First-principles data

With r2SCAN, we obtain for the Ni_{Al} defect (site 2 of 7) in Hf5Al11 in P4mm (sublattice concentration 1/22) a density of states within about 0.4 eV of the Fermi energy of 0.364 states/eV per atom.